a free-standing (011) film of 8 cation layers cut from polar orthorhombic (Pca21) Hf0.5Zr0.5O2, polar axis c, Hf and Zr in alternate planes, with 1 × (Cl⁻ added on the positive face and H⁺ added on the negative face) per 37 Å² cell by r2SCAN+rVV10 (remark: not checked against measurements; the bare film is only metastable; sensitive to the arrangement of H) => ionisation energy minus that of the adsorbate-free film (taken from the bulk valence band edge, mean of both sides) 1.22 eV
unsupported (010) nanosheet comprising 6 cationic layers of orthorhombic Pca21-ZrO2, polar axis c, with 2 HF taken up on each face per 27 Å² cell by HSE06 on r2SCAN+rVV10 geometries (remark: not checked against measurements; the bare film is only metastable; sensitive to the arrangement of H) => ionisation energy minus that of the adsorbate-free film (taken from the bulk valence band edge, mean of both sides) 0.36 eV
unsupported (001) nanosheet of 6 cation layers taken from the θ polymorph of Al2O3 (C2/m), indexed on a 11.8 × 2.9 × 5.6 Å cell, 2×1 cell, with 2 NH3 taken up on each face per 34 Å² cell by r2SCAN+rVV10 (remark: not checked against measurements; sensitive to the arrangement of H) => ionisation energy minus that of the adsorbate-free film (taken from the bulk valence band edge, mean of both sides) -4.01 eV
freestanding rutile-type GeO2 (P42/mnm) nanosheet with (001) faces and a thickness of 10 cation layers, 2×2 cell, with 4 H2O taken up on each face per 78 Å² cell by one-shot HSE06 on r2SCAN+rVV10 orbitals and geometries (remark: not checked against measurements; sensitive to the arrangement of H) => ionisation energy minus that of the adsorbate-free film (taken from the bulk valence band edge, mean of both sides) -0.74 eV
free-standing HfO2 slab (parent phase: tetragonal P42/nmc, orientation: (112), cation layers: 8), indexed on a 3.6 × 3.6 × 5.2 Å cell, with 2 H2O taken up on each face per 36 Å² cell by r2SCAN+rVV10 (remark: not checked against measurements; the bare film is only metastable; it may have no barrier to the lower form; sensitive to the arrangement of H; only metastable) => ionisation energy minus that of the adsorbate-free film (taken from the bulk valence band edge, mean of both sides) 0.69 eV